formula & case & functional & remark & result \\
\hline
AlN(0001), with NH2 on three in four of the top Al atoms and NH3 on the rest, carrying the product of N-H* + MoOCl4 → N-MoOCl3* + HCl & reaction MoOCl3* + H2 → MoHOCl2* + HCl, 1.00 nm² cell, gas at 10 Pa & transition-state theory on rev-vdW-DF2//r²SCAN+rVV10 & not checked against measurements; the polar slab has an unscreened field; the precursor's own reaction is doubtful; the reference surface relaxed to a lower form & log10(net TOF / s⁻¹) at 150 °C, without competing reactions -10.4; log10(net TOF / s⁻¹) at 250 °C, without competing reactions -7.4; log10(net TOF / s⁻¹) at 350 °C, without competing reactions -5.4; log10(net TOF / s⁻¹) at 450 °C, without competing reactions -4.0 \\
dimerized Si(100)-(2×1) surface saturated with one Cl atom per dimer atom & reaction Cl* + aniline → NHPh* + HCl, 1.18 nm² slab cell, gas phase at 10 Pa & transition-state theory on HSE06-D3(BJ)//r²SCAN+rVV10 & r2SCAN+rVV10 missed its lab check on sticking probabilities; the saddle may be that of another motion & log10(net TOF / s⁻¹) at 150 °C, without competing reactions -6.2; log10(net TOF / s⁻¹) at 250 °C, without competing reactions -5.2; log10(net TOF / s⁻¹) at 350 °C, without competing reactions -4.6; log10(net TOF / s⁻¹) at 450 °C, without competing reactions -4.0 \\
bare Cu(111) surface & reaction RuO4 → RuO3* + O* at a full inhibitor layer of 2,2,6,6-tetramethyl-3,5-heptanedione (enol) (bound by Hthd → C11H19O2* + ½ H2; 1.3 per nm²), 1.48 nm² slab cell, gas phase at 10 Pa & transition-state theory on optB88-vdW//r²SCAN+rVV10 & not checked against measurements; from a constrained structure, not a true saddle; the inhibitors move aside, over an unknown barrier; the product can fall back, so it assumes a further step that takes 1 s; with estimated vibrations & log10(net TOF / s⁻¹) at 150 °C, without competing reactions -7.0; log10(net TOF / s⁻¹) at 250 °C, without competing reactions -5.5; log10(net TOF / s⁻¹) at 350 °C, without competing reactions -4.5 \\
amorphous SiO2 film surface with an areal OH density of 4.1/nm² & reaction O-H* + Si(NCO)4 → O-Si(NCO)3* + HNCO, 1.45 nm² slab cell, gas phase at 10 Pa & transition-state theory on rev-vdW-DF2//r²SCAN+rVV10 & this method missed its lab check on sticking probabilities; one patch of a glass that a learned potential made; the adsorbed and transition states count from slightly different forms of the surface; the slab has a lower form & log10(net TOF / s⁻¹) at 150 °C, without competing reactions -6.7; log10(net TOF / s⁻¹) at 250 °C, without competing reactions -6.2; log10(net TOF / s⁻¹) at 350 °C, without competing reactions -5.8; log10(net TOF / s⁻¹) at 450 °C, without competing reactions -5.5 \\
amorphous HfO2 film surface with an areal OH density of 6.7/nm² & reaction O-H* + HfCp(NMe2)3 → O-Hf(C5H5)(NMe2)2* + HNMe2 (HfCp(NMe2)3 = (cyclopentadienyl)tris(dimethylamido)hafnium) at a full inhibitor layer of pyrrole (bound by pyrrole + OH* → C4H4N* + H2O; 3.3 per nm²), 1.19 nm² slab cell, gas phase at 10 Pa & transition-state theory on ωB97M-V//r²SCAN+rVV10 & not checked against measurements; a surface atom is drawn up, over an unknown barrier; one patch of a glass that a learned potential made; other bonds change too; with estimated vibrations & log10(net TOF / s⁻¹) at 150 °C, without competing reactions -16.7; log10(net TOF / s⁻¹) at 250 °C, without competing reactions -14.9; log10(net TOF / s⁻¹) at 350 °C, without competing reactions -13.7 \\
bare Mo(110) surface & reaction MoO2Cl2 → MoOCl2* + O* at a full inhibitor layer of butylamine (bound by BuNH2 → C4H10N* + ½ H2; 5.9 per nm²), less one molecule per cell,, 1.54 nm² slab cell, gas phase at 10 Pa & transition-state theory on r²SCAN+rVV10 & not checked against measurements; from a constrained structure, not a true saddle; other bonds change too; the adsorbed precursor is ionized, so this holds only at about one per cell; the top may be a constrained point on the way into the layer; with estimated vibrations & log10(net TOF / s⁻¹) at 250 °C, without competing reactions 4.2; log10(net TOF / s⁻¹) at 400 °C, without competing reactions 4.0; log10(net TOF / s⁻¹) at 550 °C, without competing reactions 3.6 \\
amorphous TiO2 film surface with an areal OH density of 4.1/nm² & reaction O-[C4H12NSi]* + Ru(EtCp)2 → O-Ru(EtCp)* + [C4H12NSi]EtCp* (Ru(EtCp)2 = bis(ethylcyclopentadienyl)ruthenium) at a full inhibitor layer of bis(dimethylamino)dimethylsilane (bound by SiMe2(NMe2)2 + H* → SiC4H12N* + C2H7N; 2.0 per nm²), less one molecule per cell,, 1.46 nm² slab cell, gas phase at 10 Pa & transition-state theory on rev-vdW-DF2//r²SCAN+rVV10 & not checked against measurements; an unconfirmed saddle; one patch of a glass that a learned potential made; the product can fall back, so it assumes a further step that takes 1 s; with estimated vibrations & log10(net TOF / s⁻¹) at 150 °C, without competing reactions -38.5; log10(net TOF / s⁻¹) at 250 °C, without competing reactions -34.0; log10(net TOF / s⁻¹) at 350 °C, without competing reactions -30.9 \\
bare Ru(0001) surface & reaction Hf(NMe2)4 → Hf(NMe2)3* + NMe2* (Hf(NMe2)4 = tetrakis(dimethylamido)hafnium) at a full inhibitor layer of ethanol (bound by EtOH → C2H5O* + ½ H2; 5.7 per nm²), less one molecule per cell,, 1.57 nm² slab cell, gas phase at 10 Pa & transition-state theory on optB88-vdW//r²SCAN+rVV10 & not checked against measurements; a product has no bond to the surface, and might desorb; an unconfirmed saddle; the inhibitors move aside, over an unknown barrier; the product can fall back, so it assumes a further step that takes 1 s; with estimated vibrations & log10(net TOF / s⁻¹) at 150 °C, without competing reactions -13.1; log10(net TOF / s⁻¹) at 250 °C, without competing reactions -11.9; log10(net TOF / s⁻¹) at 350 °C, without competing reactions -12.2 \\
hydroxylated m-ZrO2(-111), bridging OH coverage 4.5 nm⁻² & reaction [C4H10O3P]H* + Hf(NMe2)4 → [C4H10O3P]Hf(NMe2)3* + HNMe2 (Hf(NMe2)4 = tetrakis(dimethylamido)hafnium) at a full inhibitor layer of butylphosphonic acid (bound by BuPO3H2 + OH* → PC4H10O3* + H2O; 4.5 per nm²), less one molecule per cell,, 1.33 nm² slab cell, gas phase at 10 Pa & transition-state theory on ωB97M-V//r²SCAN+rVV10 & not checked against measurements; a chelated product may be lower; from a constrained structure, not a true saddle; the reference layer relaxed to a lower form; the top may be a constrained point on the way into the layer; with estimated vibrations & log10(net TOF / s⁻¹) at 150 °C, without competing reactions 1.4; log10(net TOF / s⁻¹) at 250 °C, without competing reactions -0.4; log10(net TOF / s⁻¹) at 350 °C, without competing reactions -1.7 \\
bare W(110) & reaction C6H6 → C6H5* + H* (by C-H scission), 1.13 nm² cell, gas at 10 Pa & transition-state theory on r²SCAN+rVV10 & this method missed its lab check on sticking probabilities; assumes that the H is carried off & log10(net TOF / s⁻¹) at 150 °C, without competing reactions 4.0; log10(net TOF / s⁻¹) at 250 °C, without competing reactions 4.4; log10(net TOF / s⁻¹) at 350 °C, without competing reactions 4.4; log10(net TOF / s⁻¹) at 450 °C, without competing reactions 4.3 \\
Si0.5Ge0.5(100)-2×1 surface with one chlorine atom bonded to each end of every dimer & reaction GeH4 → GeH3* + H*, 1.22 nm² slab cell, gas phase at 10 Pa & transition-state theory on rev-vdW-DF2//r²SCAN+rVV10 & this method missed its lab check on sticking probabilities; one random arrangement of the alloy; the product can fall back, so it assumes a further step that takes 1 s; with estimated vibrations & log10(net TOF / s⁻¹) at 150 °C, without competing reactions -17.0; log10(net TOF / s⁻¹) at 250 °C, without competing reactions -15.8; log10(net TOF / s⁻¹) at 350 °C, without competing reactions -15.2; log10(net TOF / s⁻¹) at 450 °C, without competing reactions -14.8 \\
amorphous Al2O3 film surface with an areal OH density of 7.2/nm² & reaction [C2H5O]* + MoF6 → F* + [C2H5O]MoF5 at a full inhibitor layer of ethanol (bound by EtOH + OH* → C2H5O* + H2O; 5.4 per nm²), less one molecule per cell,, 1.11 nm² slab cell, gas phase at 10 Pa & transition-state theory on r²SCAN+rVV10 & not checked against measurements; from a constrained structure, not a true saddle; one patch of a glass that a learned potential made; the slab has a lower form; with estimated vibrations & log10(net TOF / s⁻¹) at 250 °C, without competing reactions 3.2; log10(net TOF / s⁻¹) at 400 °C, without competing reactions 2.2; log10(net TOF / s⁻¹) at 550 °C, without competing reactions 1.6 \\
amorphous Si3N4 with 4.3×10¹⁴ cm⁻² NH2 and 4.3×10¹⁴ cm⁻² NH & reaction N-H* + Hf(NMe2)4 → N-Hf(NMe2)3* + HNMe2 (Hf(NMe2)4 = tetrakis(dimethylamido)hafnium) at a full inhibitor layer of HCOOH (bound by HCOOH + NH2* → CHO2* + NH3; 4.3 per nm²), 1.16 nm² slab cell, gas phase at 10 Pa & transition-state theory on optB88-vdW//r²SCAN+rVV10 & not checked against measurements; an unconfirmed saddle; its edge-sharing tetrahedra may be unusually reactive; one patch of a glass that a learned potential made; the separated products may be too high; the slab has a lower form; with estimated vibrations & log10(net TOF / s⁻¹) at 150 °C, without competing reactions 2.3; log10(net TOF / s⁻¹) at 250 °C, without competing reactions 1.0; log10(net TOF / s⁻¹) at 350 °C, without competing reactions 0.1 \\
Cu2O(100) with 5.6 bridging OH per 100 Å² (model for the native oxide on copper) & reaction C5H7O2* + H2O → Hacac + OH* at a full inhibitor layer of acetylacetone (enol) (bound by Hacac + OH* → C5H7O2* + H2O; 2.8 per nm²), 1.43 nm² slab cell, gas phase at 10 Pa & transition-state theory on r²SCAN+rVV10 & this method missed its lab check on layers' densities and losses; a higher saddle may lie on the way; the saddle covers only part of the step; the top comes before the co-reactant splits & log10(net TOF / s⁻¹) at 150 °C, without competing reactions -3.3; log10(net TOF / s⁻¹) at 250 °C, without competing reactions -2.5; log10(net TOF / s⁻¹) at 350 °C, without competing reactions -2.0; log10(net TOF / s⁻¹) at 450 °C, without competing reactions -1.6 \\
TiN (100), bare & reaction PhNMe2 → C8H10N* + H* (by C-H scission, with the H going to the surface's N; PhNMe2 = N,N-dimethylaniline), 1.16 nm² slab cell, gas phase at 10 Pa & transition-state theory on r²SCAN+rVV10 & this method missed its lab check on sticking probabilities; the product can fall back, so it assumes a further step that takes 1 s; with estimated vibrations & log10(net TOF / s⁻¹) at 150 °C, without competing reactions -13.4; log10(net TOF / s⁻¹) at 250 °C, without competing reactions -12.3; log10(net TOF / s⁻¹) at 350 °C, without competing reactions -12.7; log10(net TOF / s⁻¹) at 450 °C, without competing reactions -13.0 \\
amorphous InGaZnO4 film surface with an areal OH density of 6.9/nm² & reaction C4H9S* + H* → BuSH at a full inhibitor layer of butanethiol (bound by BuSH + OH* → C4H9S* + H2O; 5.2 per nm²), cell footprint 1.16 nm² & transition-state theory on r²SCAN+rVV10 & this method missed its lab check on layers' densities and losses; one patch of a glass that a learned potential made; the loss may only thin the layer; the slab has a lower form & log10(net TOF / s⁻¹) at 150 °C, without competing reactions -4.4; log10(net TOF / s⁻¹) at 250 °C, without competing reactions -0.1; log10(net TOF / s⁻¹) at 350 °C, without competing reactions 2.7; log10(net TOF / s⁻¹) at 450 °C, without competing reactions 4.6 \\
bare NiSi(010), in the setting Pnma, whose b is the shortest axis & reaction MoOCl4 → MoOCl3* + Cl*, 1.13 nm² cell, gas at 10 Pa & transition-state theory on r²SCAN+rVV10 & this method missed its lab check on sticking probabilities; a structure isn't fully relaxed; the path was followed in a higher electronic state; the product can fall back, so it assumes a further step that takes 1 s; the slab has a lower form & log10(net TOF / s⁻¹) at 150 °C, without competing reactions 2.9; log10(net TOF / s⁻¹) at 250 °C, without competing reactions 2.4; log10(net TOF / s⁻¹) at 350 °C, without competing reactions 2.0; log10(net TOF / s⁻¹) at 450 °C, without competing reactions 1.8 \\
bare C54 TiSi2(001) surface & reaction MoCl5 → MoCl4* + Cl* at a full inhibitor layer of aniline (bound by aniline → C6H6N* + H*; 4.5 per nm²), less one molecule per cell,, 1.57 nm² slab cell, gas phase at 10 Pa & transition-state theory on optB88-vdW//r²SCAN+rVV10 & not checked against measurements; from a constrained structure, not a true saddle; its electronic state is in doubt; the inhibitors move aside, over an unknown barrier; the product can fall back, so it assumes a further step that takes 1 s; the slab has a lower form; with estimated vibrations & log10(net TOF / s⁻¹) at 250 °C, without competing reactions 2.0; log10(net TOF / s⁻¹) at 400 °C, without competing reactions 1.9; log10(net TOF / s⁻¹) at 550 °C, without competing reactions -0.2 \\
amorphous WO3 with 4.1 OH per nm² (a model of tungsten's native oxide) & reaction O-H* + Hf(NMe2)4 → O-Hf(NMe2)3* + HNMe2 (Hf(NMe2)4 = tetrakis(dimethylamido)hafnium) at a full inhibitor layer of trimethoxy(propyl)silane (bound by Si(nPr)(OMe)3 + H* → SiC5H13O2* + CH4O; 2.0 per nm²), 1.46 nm² cell, gas at 10 Pa & transition-state theory on HSE06-D3(BJ)//r²SCAN+rVV10 & not checked against measurements; from a constrained structure, not a true saddle; its electronic state is in doubt; one patch of a glass that a learned potential made; with estimated vibrations & log10(net TOF / s⁻¹) at 150 °C, without competing reactions -11.0; log10(net TOF / s⁻¹) at 250 °C, without competing reactions -9.9; log10(net TOF / s⁻¹) at 350 °C, without competing reactions -9.2 \\